Computed values

Al(CH3)3···SiH(NH2)3 reactant complex on the gas-phase pathway to AlH(CH3)2 + Si(CH3)(NH2)3, singlet; second reactant: a molecular model of a hydride on nitride; surface modeled: silicon nitride / ωB97X-D3(BJ) / entropy at 298 K and 1 bar relative to the separated reactants: -177.2 J/(mol K) / Al-N distance (additional bond between the two reactants): 2.07 Å / Al-N Mayer bond order (additional bond between the two reactants): 0.49 / total Hirshfeld charge on the first reactant's atoms: -0.30 e
post-reaction complex for the gas-phase ligand metathesis AlCl3 + Zn(C2H5)2 → Al(C2H5)Cl2 + Zn(C2H5)Cl, in the singlet electronic state / ωB97X-D3(BJ) / entropy at 298 K and 1 bar relative to the separated reactants: -157.2 J/(mol K) / Cl-Zn distance (additional bond between the two reactants): 2.35 Å / Cl-Zn Mayer bond order (additional bond between the two reactants): 0.53 / total Hirshfeld charge on the first reactant's atoms: -0.12 e